DFT results

Formula & Space group & System & Functional & Remark & Result \\
\hline
α-titanium & P6$_{3}$/mmc & - & MS-PBEl & - & electronic density of states near the Fermi level (within about 0.4 eV) 1.194 states/eV per atom \\
orthorhombic W$_{2}$TiMoSe$_{8}$ & Pmm2 & $\mathrm{V_{Se}}^{×}$ defect (next to 2 Ti and 1 W), 24-atom cell & rVV10 & doubtful: the average over energy may be far from the value at the Fermi level itself, and can even change the other way & electronic density of states near the Fermi level (within about 0.4 eV) 0.200 states/eV per atom \\
tetragonal MnFe$_{4}$PdNi$_{4}$ & P4mm & $\mathrm{Pt_{Fe}}$ defect (site 2 of 4), 12.5% Pt & r2SCAN & - & electronic density of states near the Fermi level (within about 0.4 eV) 0.639 states/eV per atom; spin polarization near the Fermi level -55.28 %; net spin magnetic moment per cell 35.7 μ_B; maximum spin magnetic moment on a single atom 3.877 μ_B \\
trigonal ScAu$_{2}$AgGa$_{2}$ & P$\bar{3}$m1 & - & HSE06 & - & electronic density of states near the Fermi level (within about 0.4 eV) 0.380 states/eV per atom \\
CdI2-type zirconium(IV) telluride & - & $\mathrm{K_{Zr}}$ defect, 1 in 9 & rVV10 & - & electronic density of states near the Fermi level (within about 0.4 eV) 0.404 states/eV per atom \\
tetragonal La$_{2}$NbIr$_{4}$Ge$_{3}$ & P$\bar{4}$m2 & $\mathrm{V_{Ge}}^{×}$ defect (4-fold site), 30-atom cell & r²SCAN+SOC & - & electronic density of states near the Fermi level (within about 0.4 eV) 0.581 states/eV per atom \\
trigonal LaAl$_{2}$Si$_{2}$ & P$\bar{3}$m1 & $\mathrm{Al_{i}}^{×}$ defect, 45-atom cell & PBEsol & - & electronic density of states near the Fermi level (within about 0.4 eV) 0.349 states/eV per atom \\
WTiC2 & Pmm2 & neutral C vacancy (next to 4 Ti and 2 W), 32-atom cell & HSE06 & - & electronic density of states near the Fermi level (within about 0.4 eV) 0.525 states/eV per atom \\
trigonal Zr$_{6}$AuBi$_{2}$ & P31m & - & HSE06 & - & electronic density of states near the Fermi level (within about 0.4 eV) 0.521 states/eV per atom \\
orthorhombic CoIr$_{2}$Ni$_{3}$GeSi$_{5}$ & Pmm2 & - & PBEsol & - & electronic density of states near the Fermi level (within about 0.4 eV) 0.344 states/eV per atom; spin polarization near the Fermi level -8.90 %; maximum spin magnetic moment on a single atom 0.464 μ_B; energy of mixing ΔE$_{mix}$ (reference states: Co$_{3}$Ni$_{3}$GeSi$_{5}$ and Ir$_{3}$Ni$_{3}$GeSi$_{5}$, both in space group Pmm2) 8.747 meV/atom \\
monoclinic Nb$_{3}$WS$_{8}$ & Cm & $\mathrm{B_{i}}^{×}$ defect, 36-atom cell & vdW-DF & - & electronic density of states near the Fermi level (within about 0.4 eV) 0.394 states/eV per atom \\
Ti2RhSi2 & P4/mbm & neutral Rh vacancy, 30-atom cell & MS-PBEl & - & electronic density of states near the Fermi level (within about 0.4 eV) 0.562 states/eV per atom \\
orthorhombic Sc$_{5}$As$_{4}$S & Immm & - & r2SCAN & - & electronic density of states near the Fermi level (within about 0.4 eV) 0.218 states/eV per atom \\
orthorhombic YRh$_{2}$NiSi$_{2}$ & Imma & $\mathrm{Rh_{Si}}^{×}$ defect, 36-atom cell & HSE06 & - & electronic density of states near the Fermi level (within about 0.4 eV) 0.258 states/eV per atom \\
CuAu-type NiPt & - & $\mathrm{Cr_{Pt}}$ defect, 1 in 16 & PBEsol & doubtful & electronic density of states near the Fermi level (within about 0.4 eV) 1.509 states/eV per atom; spin polarization near the Fermi level -30.38 %; net spin magnetic moment per cell 10.21 μ_B; maximum spin magnetic moment on a single atom 2.015 μ_B \\
tetragonal MgPt$_{5}$P & P4/mmm & $\mathrm{Se_{P}}$ defect, 1 in 4 & AM05 & - & electronic density of states near the Fermi level (within about 0.4 eV) 0.388 states/eV per atom \\